formula; system; method; remark; result
bond-breaking step MoO2Cl* → MoOCl* + O* on oxygen-precovered molybdenum (110), 8.0 O nm⁻²; in-plane cell area 1.12 nm²; optB88-vdW//rev-vdW-DF2; "the same calculation in rev-vdW-DF2 missed its lab check on clean surfaces' barriers; the layer rearranges into a higher form than its reference, and a lower one may exist; the barrier may be too high, as the path starts above the reactants' lowest state; the saddle has no imaginary mode on a rigid slab"; energy barrier for the surface reaction from the adsorbed initial state 0.67 eV
splitting of Al(CH3)2ClF* into Al(CH3)ClF* and CH3* on the Al3Ti(110) surface with aluminum as the outermost layer; -; optB88-vdW//rev-vdW-DF2; the same calculation in rev-vdW-DF2 missed its lab check; energy barrier for the surface reaction from the adsorbed initial state 0.95 eV
the reaction Al(EtCp)Cl2* → AlCl2* + (EtCp)* on Al-terminated RuAl(100); -; rev-vdW-DF2; this method missed its lab check; "energy barrier for the surface reaction from the adsorbed initial state 0.97 eV; saddle-point energy with respect to the gaseous reactant -1.52 eV"
breakdown of SiH3SiH2 already adsorbed on ruthenium (10-15) into SiH3* and SiH2*; -; rev-vdW-DF2; "this method missed its lab check; an adsorbate has partly split; a lower path, on which other bonds change too, may exist"; energy barrier for the surface reaction from the adsorbed initial state 0.30 eV
the reaction CHC* → CH* + C* on Si-terminated C49-TiSi2(021) (axes a < c < b); -; r²SCAN+rVV10//rev-vdW-DF2; the same calculation in rev-vdW-DF2 missed its lab check; energy barrier for the surface reaction from the adsorbed initial state 0.72 eV
reaction Al(CH3CH(CH2)CH3)(iPr-amd)* → Al(iPr-amd)* + CH3CH(CH2)CH3* on Al/Ni-terminated NiAl(110); iPr-amd: N,N'-diisopropylacetamidinate; rev-vdW-DF2; this method missed its lab check; energy barrier for the surface reaction from the adsorbed initial state 0.69 eV
COH(ads) → OH(ads) + C(ads) on Ir(211); -; r²SCAN+rVV10//rev-vdW-DF2; the same calculation in rev-vdW-DF2 missed its lab check; energy barrier for the surface reaction from the adsorbed initial state 1.31 eV
cyclo[CH2CHCHCHCHCH](ad) → C6H6(ad) + H(ad) on rhodium (111); -; r²SCAN+rVV10//rev-vdW-DF2; "the same calculation in rev-vdW-DF2 missed its lab check; the slab's lower magnetic state isn't used"; energy barrier for the surface reaction from the adsorbed initial state 0.33 eV
CH3CHCH* → CH3CCH* + H* on Al/Ir-terminated IrAl(110); -; r²SCAN+rVV10//rev-vdW-DF2; the same calculation in rev-vdW-DF2 missed its lab check; energy barrier for the surface reaction from the adsorbed initial state 0.48 eV
the reaction Ti(CH3)(Cp)* → Ti(Cp)* + CH3* on Si-terminated TiSi(210) (axes b < c < a); -; optB88-vdW//rev-vdW-DF2; the same calculation in rev-vdW-DF2 missed its lab check; energy barrier for the surface reaction from the adsorbed initial state 1.18 eV
the reaction Al(EtCp)I* → Al(EtCp)* + I* on Al/Co-terminated CoAl(110); -; RPBE//rev-vdW-DF2; an earlier saddle may be higher; energy barrier for the surface reaction from the adsorbed initial state 0.80 eV
breakdown of Si(CH3)2 already adsorbed on tungsten (110) into SiCH3* and CH3*; -; optB88-vdW//rev-vdW-DF2; the same calculation in rev-vdW-DF2 missed its lab check; energy barrier for the surface reaction from the adsorbed initial state 0.16 eV
CH3Cl* → CH3* + Cl* step on the Ni-terminated δ-Ni2Si(100) slab (axes b < a < c); -; optB88-vdW//rev-vdW-DF2; the same calculation in rev-vdW-DF2 missed its lab check; "energy barrier for the surface reaction from the adsorbed initial state 0.73 eV; saddle-point energy with respect to the gaseous reactant -0.07 eV"
the reaction CHC* → C2* + H* on Si-terminated HfSi(210) (axes b < c < a); -; RPBE//rev-vdW-DF2; -; energy barrier for the surface reaction from the adsorbed initial state 1.17 eV
SiH3SiHSiH3* → SiH3SiH* + SiH3* on the Si-terminated (10-11) surface of hexagonal MoSi2; -; r²SCAN+rVV10//rev-vdW-DF2; "the same calculation in rev-vdW-DF2 missed its lab check; a lower path, on which other bonds change too, may exist; the barrier may be far too high, as the path may not begin at the reactant's lowest pose"; energy barrier for the surface reaction from the adsorbed initial state 0.50 eV
CH2CH* → CH2C* + H* step on ruthenium/silicon-terminated CsCl-type RuSi(110); -; optB88-vdW//rev-vdW-DF2; the same calculation in rev-vdW-DF2 missed its lab check; energy barrier for the surface reaction from the adsorbed initial state 0.28 eV
Sc(CH3C(CH2)CH3)I2* → ScI2* + CH3C(CH2)CH3* on the Al/Sc-terminated Al3Sc(111) surface; -; r²SCAN+rVV10//rev-vdW-DF2; the same calculation in rev-vdW-DF2 missed its lab check; energy barrier for the surface reaction from the adsorbed initial state 0.74 eV
the reaction cyclo[C(CH3)(SiH3)CHCHCHCH]* → cyclo[C(CH3)(SiH2)CHCHCHCH]* + H* on Si-terminated PtSi(011) (axes b < a < c); -; rev-vdW-DF2; "this method missed its lab check; the barrier may be too low, as DFT didn't follow the whole path"; "energy barrier for the surface reaction from the adsorbed initial state 0.29 eV; saddle-point energy with respect to the gaseous reactant -1.52 eV"
cleavage of oxygen from surface-bound OSiO, with SiO and O both staying adsorbed, on Al3Ta(110) terminated by aluminum; -; RPBE//rev-vdW-DF2; "the surface itself rearranges; only an estimate, as no saddle converged; the top lies below the separated reactants or products"; energy barrier for the surface reaction from the adsorbed initial state 0.72 eV
reaction Mo(N(CH3)2)* → Mo(CH3NCH2)* + H* on Si-terminated Mo5Si3(110); -; r²SCAN+rVV10//rev-vdW-DF2; "the same calculation in rev-vdW-DF2 missed its lab check; the barrier may be too low, as DFT didn't follow the whole path"; energy barrier for the surface reaction from the adsorbed initial state 0.89 eV
reaction HCl* → Cl* + H* on Mo/N-terminated β-Mo2N(001); -; RPBE//rev-vdW-DF2; -; "energy barrier for the surface reaction from the adsorbed initial state 0.05 eV; saddle-point energy with respect to the gaseous reactant 0.09 eV"
the reaction BI* → B* + I* on Cu(111); -; r²SCAN+rVV10//rev-vdW-DF2; the same calculation in rev-vdW-DF2 missed its lab check; energy barrier for the surface reaction from the adsorbed initial state 0.51 eV
reaction Ta((CH3)3CNH)(NH)* → Ta((CH3)3CNH2)N* on N-terminated ε-TaN(10-11); -; RPBE//rev-vdW-DF2; -; energy barrier for the surface reaction from the adsorbed initial state 1.53 eV
the reaction C2H4* → CH2CH* + H* on Si-terminated NiSi2(111); -; rev-vdW-DF2; this method missed its lab check; "energy barrier for the surface reaction from the adsorbed initial state 1.38 eV; saddle-point energy with respect to the gaseous reactant 0.25 eV"